Computed values

DFT-PBEsol predicts that indium atoms randomly occupying silicon lattice sites in titanium disilicide (Fddd, orthorhombic) (Si-site fraction 18%, overall site fraction 11.9/100) has a smallest nearest-neighbour separation between indium atoms of 2.70 Å, a smallest separation between any indium atom and its nearest titanium neighbour of 2.61 Å, a smallest separation between any indium atom and its nearest silicon neighbour of 2.59 Å, a smallest nearest-neighbour separation between titanium atoms of 2.91 Å, a smallest separation between any titanium atom and its nearest silicon neighbour of 2.46 Å and a smallest nearest-neighbour separation between silicon atoms of 2.42 Å.